When Sb$_{i}$ in ordered ZnTe$_{0.75}$Se$_{0.25}$ in P$\bar{4}$3m, no. 215 is calculated with r2SCAN+rVV10, the binding energy of one added Sb atom is -3.40 eV, the volume that one added Sb atom takes up is 39.5 Å³ and the change of the cell's net moment with one Sb atom added is 1 μB.